First-principles data

fluorinated bixbyite In2O3(111) at a bridging F coverage of 3.4 nm⁻², etch step *InF2 + *O + HF(g) + H2O(g) → *InF2-F + *O-H + H2O(g) (HF splitting its H-F bond over InF2 and O, with H2O as the proton's relay), 1.78 nm² cell by r2SCAN+rVV10 → zero-point correction to the co-adsorption energy of both molecules before reaction 0.17 eV, zero-point correction to the reaction energy (from the separated reactants to the separated products) 0.11 eV
slab of Si(111) in which every first-layer atom is bonded to one OH, etch step (*Si)3Si(OH) + H2O(g) + H2O(g) → (*Si)2Si(OH)2 + *SiH + H2O(g) (H2O breaking the Si-Si back bond, with a second H2O as the proton's relay), 1.15 nm² cell by r2SCAN+rVV10 → zero-point correction to the co-adsorption energy of both molecules before reaction 0.25 eV, zero-point correction to the reaction energy (from the separated reactants to the separated products) 0.03 eV
β-Si3N4 (0001) slab with 6.0 surface NH2 and 6.0 surface NH per square nanometer, etch step (*N)2(*NH)Si(NH2) + HF(g) + MeOH(g) → (*N)2(*NH)SiF + CH3OH(g) + NH3(g) (HF replacing NH2, with MeOH as the proton's relay), 1.50 nm² cell by r2SCAN+rVV10 (remark: a proton is already shared or passed in the adsorbed state; other bonds change too) → zero-point correction to the co-adsorption energy of both molecules before reaction 0.14 eV